DFT results

H<sub>3</sub>PO<sub>4</sub>-induced splitting of Al(OH)<sub>2</sub>(H<sub>2</sub>O)-AsH<sub>2</sub> (AlAs model cluster) at its Al–As bond under aqueous conditions, pathway with the entering group first bound to the metal, at 1 M etchant with 3 more explicit waters / ωB97M-V/C-PCM//B3LYP-D4 (remark: this method missed its lab check; includes the metal's uptake of water; the metal may hold too few waters) / ΔG(separated reactants → reactant complex) at 25 °C: -17.5 kJ/mol / ΔG of TS1 for Al-O bond formation at 25 °C with respect to the separate reactants: 16.6 kJ/mol / ΔG of the first intermediate (bond unbroken, new non-aqua ligand on the metal) vs. separated reactants at 25 °C: 15.4 kJ/mol / Gibbs free energy change from the isolated reactants to the second transition state (involving 2 H transfers) at 25 °C: 5.8 kJ/mol / ΔG(IM2) relative to isolated reactants (bond unbroken, new metal-bound group other than H₂O, T = 25 °C): -50.2 kJ/mol / Gibbs free energy change at 25 °C from the isolated reactants to the third transition state (transfer of hydrogen): 6.2 kJ/mol
pristine (10-10) face of GaN, ordered monolayer of the phosphonic acid C18H39O3P (R-PO(OH)2 → RPO3H* + H*, R = octadecyl, H* on a surface anion), Γ = 4.06 molecules nm⁻², 2/cell / optB88-vdW on rev-vdW-DF2 geometries (remark: not checked against measurements; protons moved, so the layer isn't quite the equation's product) / ΔE<sub>rxn</sub> per molecule (vs uncoated surface + gas, negative if favourable): -6.43 eV
theta-Al2O3 (C2/m), N on O's site, on the O site with 3 Al neighbours at a mean 1.79 Å, net spin 0 μB at charge +1 and 1 μB at charge 0 / r²SCAN (remark: such energies were too low in their lab check) / vertical PL energy, conduction band electron captured by the defect at q = +1: 1.16 eV / vertical excitation energy from the VBM to the defect level, initial charge state +1: 4.41 eV
diamond (carbon), Os<sub>C</sub> center, charge +1, spin 1/2, about D2d symmetry, nucleus: C with 4 C at 1.53 to 1.55 Å, 3.93 Å from the atom with the most spin, mean of 4 alike / HSE / A(¹³C) principal value (smallest in magnitude): 3.23 MHz / ¹³C hyperfine tensor eigenvalue with the second-largest absolute value: 3.34 MHz / largest-magnitude principal component of the carbon-13 HFC tensor: 6.47 MHz / core polarisation term of the ¹³C isotropic HFCC: -0.71 MHz
hydroxylated (-111)-oriented monoclinic HfO<sub>2</sub> surface with 2.3 × 10¹⁴ terminal and 2.3 × 10¹⁴ bridging OH per cm², band of the Ti-Cl stretch of Cl bonded to Ti (mixed with the antisymmetric Hf-O stretch of O bonded to three Hf and Ti; antisymmetric Hf-O stretch of OH bonded to two Hf; one mode per cell) at the reacting site after the step O-H* + TiCl4 → O-TiCl3* + HCl, supercell cross-section 1.3 nm² / GGA-PBEsol (remark: not checked against measurements; the product may have lower forms; less sure, as it couples to atoms that were held; rough, from few k-points) / IR band intensity per simulation cell (sum over both field directions parallel to the surface): 62 km/mol
the aqueous cleavage of the Si-O bond of Si(OH)3-OSi(OSiH3)3 (a cluster model of SiO2) by OH⁻, 3 further explicit waters, etchant at 1 mol/L, associative path / LC-ωPBE-D3(BJ)/SMD//B3LYP-D4 (remark: this method missed its lab check; the change with temperature is unreliable) / log10 of the per-bond transition state theory rate in s⁻¹ at 80 °C in 1 M etchant: 4.5
the second transition state in the aqueous cleavage of the Si-Si bond of Si(OH)3-SiH2BH3⁻ (a cluster model of boron-doped silicon) by HF2⁻, 3 further explicit waters, etchant at 1 mol/L, associative path; at this point: Si-Si breaks and H transfer / ωB97M-V/SMD//B3LYP-D4 (remark: continuum solvation is poor at so high a charge) / Wiberg bond index (WBI) for the Si-Si bond to the departing group: 0.16 / intrinsic atomic orbital partial charge on the central silicon atom: 1.93 e / net atomic charge of the leaving Si from IAO population analysis: -0.30 e
N on O's site with added H near the interface of amorphous Al2O3 on amorphous In3GaZn2O8, 2.4 Å into the amorphous In3GaZn2O8 from interface 1 / TASK (remark: one site in one model; the glass itself may hold the carrier; the passivant doesn't stay bonded at the defect; includes a wider rearrangement of the stack; its depth differs with its charge; the same calculation in HSE06 missed its lab check) / E(+6/+5) − E<sub>V</sub>, with E<sub>V</sub> of amorphous In<sub>3</sub>GaZn<sub>2</sub>O<sub>8</sub>: 0.36 eV / E(+5/0) − E<sub>V</sub>, with E<sub>V</sub> of amorphous In<sub>3</sub>GaZn<sub>2</sub>O<sub>8</sub>: 0.52 eV
defect-free O site near the interface of SiO<sub>2</sub> on the Si(110) substrate, 0.7 Å into the amorphous SiO2 from interface 1, total charge +1, reaction: H in a bond of the channel → H on the interface's O / HISS + transition-state theory with a kT/h prefactor (remark: one path at one site in one model; the reactants have a lower arrangement; not checked against measurements) / order of magnitude, log10(k/s⁻¹), of the forward rate with zero-point vibrational energy correction at 125 °C: -5.9 / order of magnitude, log10(k/s⁻¹), of the forward rate with zero-point vibrational energy correction at 400 °C: 2.0
Au (gold) (Fm-3m), B bound to a monovacancy, B coordinated by 5 Au / r²SCAN / minimum B-Au distance: 2.12 angstrom / distance from B to the nearest occupied ideal Au lattice site: 1.92 angstrom / d(B–nearest vacant Au site): 2.2 angstrom
P migration along a Σ3 [1-10](112) symmetric tilt boundary of bcc-Mo / GGA-PBEsol (remark: the same calculation in r2SCAN missed its lab check) / Q along [1-10] (formation + migration): 3.30 eV / Q along [11-1] (formation + migration): 3.59 eV / activation energy in the easiest direction minus the bulk value: -0.60 eV / segregation-corrected activation energy difference, Q<sub>gb</sub> + E<sub>seg</sub> − Q<sub>bulk</sub> (easiest direction): -0.99 eV
α-cristobalite SiO<sub>2</sub>(101) slab bearing 4.9 single silanols (≡Si-OH) per square nanometer of surface, band of the bend of OH bonded to Ru (one mode per cell) at the reacting site after the step O-Ru(C5H5)* + H2O → O-Ru(OH)* + CpH (earlier: RuCp2 binds at O-H and loses Cp as CpH), supercell cross-section 1.6 nm² / GGA-PBEsol (remark: not checked against measurements; the product may have lower forms) / infrared intensity per cell for polarization perpendicular to the surface: 59 km/mol
F-43m InSb host with oxygen incorporated at 3.12% of the antimony lattice positions (4.5×10²⁰ cm⁻³), periodic doping, neutral charge state, lattice vectors held at pristine r2SCAN+rVV10 values, SOC off / HSE06 on r2SCAN geometries (remark: not checked against measurements; its carriers are neither clearly free nor bound; the conduction band edge is ill-defined) / doping-induced energy shift of the bottom level of the split CB edge manifold: -0.845 eV / spectral weight of the lowest level of the split conduction band edge: 46 % / E(2nd-lowest split CBM level, doped) − E<sub>CBM</sub>(undoped): 0.449 eV / unfolding weight of the second CBM sublevel in order of increasing energy: 40 % / energy change from undoped to doped crystal for the third-lowest sublevel of the conduction band minimum: 1.417 eV / spectral weight of level 3 (third-lowest in energy) of the split conduction band edge: 8 %
clean (001)-oriented slab of monoclinic ZrO<sub>2</sub>, etch step CHF3(g) → CF2 (near the surface, with no covalent bond to it) + F (on 2 Zr) + H (on 1 O) (CHF3 breaking its C-F bond), 1.07 nm^2 surface supercell / RPBE//r2SCAN+rVV10 (remark: not checked against measurements; other bonds change too; the surface is metastable, as it has a lower form) / activation energy E<sub>a</sub>, referenced to the adsorbed state: 0.86 eV / energy of the TS referenced to the separated reactants: 1.00 eV / transition-state energy relative to the final state, E<sub>TS</sub> − E<sub>FS</sub>: 0.59 eV / maximum energy climb along the reaction path, from any state to a later one: 1.00 eV
amorphous oxide of In and Ga in the atomic ratio 1:5, Ga atom (bonded to 4 O; 2.33 Å from the defect) at interstitial H (charge +1; as a hydroxyl; nearest metals Ga at 2.3 Å, Ga at 2.5 Å, Ga at 2.6 Å, Ga at 2.7 Å and Ga at 2.9 Å) / r²SCAN (remark: such values missed their lab check; a learned potential made the glass) / nuclear quadrupole coupling constant C_Q of ⁷¹Ga: 20.5 MHz / quadrupole asymmetry parameter η: 0.27
an extra Cl atom in amorphous Al60Ti40, in one cell, at the highest saddle of the easiest endless path, with nearby atoms Ti 2.29, Ti 2.30, Ti 2.32, Al 2.39, Al 2.40 Å away, without zero-point energy / RPBE on rescaled r2SCAN geometries (remark: not checked against measurements; the chain of hops may not join up in DFT; for H in metallic glasses such barriers are mostly above the measured ones; a learned potential made the glass) / permeation activation energy (per atom, referenced to gas-phase Cl<sub>2</sub>): 1.73 eV